{"formula": "triclinic Pb2SiO4", "sg": "P-1", "case": "n-type conduction", "xc": "r2SCAN + SOC", "(PF/τ)_max (300 K) [×10¹⁰ W/(m K² s)]": 12, "(PF/τ)_max (600 K) [×10¹⁰ W/(m K² s)]": 26, "(PF/τ)_max (900 K) [×10¹⁰ W/(m K² s)]": 35}
{"formula": "tetragonal Cr3Ba2As2O2", "sg": "I4/mmm", "xc": "DFT (r2SCAN)", "dω/dP of the highest-frequency phonon [cm-1/GPa]": 9.6, "mode Grüneisen parameter γ of the highest optical phonon": 1.55, "lowest mode Grüneisen parameter γ_i, excluding modes below 50 cm-1": 0.4, "B_0 [GPa]": 71}